bare m-HfO2(-111), band of the C-H stretch of CH3 bonded to N (the lower in wavenumber of 2 such; one mode per cell) at the reacting site after the step SiMe2(NMe2)2 → SiMe2(NMe2)* + NMe2*, A_cell = 1.3 nm² by r²SCAN+rVV10 (remark: such values missed their lab check in r2SCAN+rVV10; the product may have lower forms) → harmonic vibrational wavenumber ν̃ 3078 cm⁻¹, anharmonic vibrational frequency in the Morse approximation 2948 cm⁻¹, harmonic frequency with H replaced by D 2275 cm⁻¹
amorphous SiO2 with 4.1 OH per nm², band of the antisymmetric deformation of CH3 bonded to N (mixed with the antisymmetric deformation of CH3 bonded to C; scissor of CH2 bonded to C and N; 4 modes per cell) at the reacting site before the step (O)2Hf(NEtMe)2* + H2O → (O)2Hf(NEtMe)(OH)* + HNEtMe (earlier: Hf(NEtMe)4 binds at O-H and loses NEtMe as HNEtMe, then the grafted group loses NEtMe as HNEtMe to another O-H), 1.5 nm² cell by r²SCAN+rVV10 (remark: such values missed their lab check in r2SCAN+rVV10; one small patch, and a learned potential made the glass) → intensity-weighted ⟨ν̃_harm⟩ 1478 cm⁻¹, harmonic frequency with H replaced by D 1063 cm⁻¹